Simulation summary

rev-vdW-DF2 gives the band of the Si-O stretch of O bonded to Hf and Si (one mode per cell) at the reacting site after the step O-H* + SiMe2(NMe2)2 → O-SiMe2(NMe2)* + HNMe2 on hydroxylated m-HfO$_{2}$(-111) surface (OH coverage: 2.3 nm⁻² terminal, 2.3 nm⁻² bridging) (in-plane cell area of 1.3 nm²) (remark: such values missed their lab check in r2SCAN+rVV10; the product may have lower forms) a harmonic wavenumber of 916 cm-1. r2SCAN+rVV10 gives the band of the bend of NH bonded to Hf and Si (one mode per cell) at the reacting site after the step N-H* + Hf(NEtMe)4 → N-Hf(NEtMe)3* + HNEtMe on (0001) surface of β-Si$_{3}$N$_{4}$ bearing 6.0 NH$_{2}$ and 6.0 NH per square nanometer (in-plane cell area of 1.5 nm²) (remark: such values missed their lab check in r2SCAN+rVV10; the product may have lower forms) a harmonic wavenumber of 977 cm-1. r2SCAN+rVV10 predicts that the band of the antisymmetric Si-Cl stretch of Cl bonded to Si (one mode per cell) at the reacting site after the step Si-H* + Si(nPr)Cl3 → Si-Si(nPr)Cl2* + HCl on Si(100)-(2×1), with one H on each dimer atom (1.2 nm² cell) (remark: the product may have lower forms) has a harmonic wavenumber of 545 cm-1 and a harmonic frequency with H replaced by D of 543 cm-1. rev-vdW-DF2 predicts that the band of the O-H stretch of OH bonded to Hf and Si (one mode per cell) at the reacting site after the step O-H* + Hf(OMe)4 → O-Hf(OMe)3* + MeOH on α-cristobalite SiO2(101) with 4.9 single silanols per nm² (1.6 nm² cell) (remark: such values missed their lab check in r2SCAN+rVV10; the product may have lower forms) has a harmonic wavenumber of 3560 cm-1. rev-vdW-DF2 gives the band of the bend of OH bonded to Al (mixed with the Al-O stretch of OH bonded to Al; the higher in wavenumber of 2 such; 2 modes per cell) on amorphous Al$_{2}$O$_{3}$ with a surface OH density of 7.2 nm⁻² (in-plane cell area of 1.1 nm²) (remark: such values missed their lab check in r2SCAN+rVV10; one small patch, and a learned potential made the glass) an intensity-weighted mean harmonic frequency of 731 cm-1.